Calculated properties

Compound & Symmetry & System & Functional & Remark & Energy per atom referenced to the P3m1-ordered phase with 0% unlike pairs [meV per atom] \\
\hline
Ga$_{2}$TeSe & P3m1 & ordered P3m1 structure with 33% unlike-atom pairs & PBEsol+D3(BJ) & doubtful: it includes the strain energy of another functional's geometry & 0.744 \\
SnTiSe$_{4}$ & P3m1 & ordered P3m1 structure with 50% unlike-atom pairs & DFT-r2SCAN & doubtful: it includes the strain energy of another functional's geometry & 29.80 \\
W2SSe2Te & P3m1 & P3m1 order with 10% unlike pairs & r2SCAN+D3(BJ) & - & 4.973 \\